Simulation summary

At the GGA-PBEsol level, Ga4Sb3As (space group R3m) (remark: doubtful) shows a density of states within about 0.2 eV of the Fermi level of 0.032 states/eV per atom.

At the GGA-PBE level, CoNi3Si4 (space group R3) ((0001) biaxial strain, ε_∥ = +2%, ε_⊥ = 0) shows a density of states within about 0.2 eV of the Fermi level of 0.347 states/eV per atom, an energy relative to the unstrained cell of 11.68 meV/atom and a mean in-plane stress, positive in tension of 7.812 GPa.